Simulation summary

Formula	Space group	Case	Functional	Cell volume per atom [Å³ per atom]
tetragonal MoCo2Ti	I-4m2, No. 119	at 10 GPa	PBEsol	12.0